Calculations on Ca2AlGe2 (space group C2/m) with DFT (r2SCAN) yield a solar absorptance of an opaque sample of 53 %, a visible transmittance T_vis at a film thickness of 10 nm of 23 %, a hyperbolic window width of 0.00 eV and an average interband dielectric loss factor ε″ over the 800–2500 nm band of 20. Calculations on SrPtTe (space group P63/mmc) with r²SCAN+rVV10 yield a solar absorptance of an opaque sample of 62 %, a visible transmittance T_vis at a film thickness of 10 nm of 29 %, a hyperbolic window width of 0.00 eV and an average interband dielectric loss factor ε″ over the 800–2500 nm band of 8.1. Calculations on hexagonal barium zirconium selenide (space group P63/mmc) with r²SCAN+rVV10 yield a solar absorptance of an opaque sample of 71 %, a visible transmittance T_vis at a film thickness of 10 nm of 52 %, a hyperbolic window width of 0.00 eV and an average interband dielectric loss factor ε″ over the 800–2500 nm band of 6.0. Calculations on Ba5Sn3 (space group I4/mcm) with DFT (r2SCAN) yield a solar absorptance of an opaque sample of 58 %, a visible transmittance T_vis at a film thickness of 10 nm of 34 %, a hyperbolic window width of 0.00 eV and an average interband dielectric loss factor ε″ over the 800–2500 nm band of 11.